r²SCAN run on Ac3ScRh2O9 (#164) finished: m*_DOS (electrons) = 5.0 mₑ, Nc at room temperature = 2.8e+20 cm⁻³, energy distance from the lowest conduction band to the next = 0.00 eV, mh = 3.3 mₑ, hole DOS effective mass = 11 mₑ, effective valence band density of states (300 K) = 9.3e+20 cm⁻³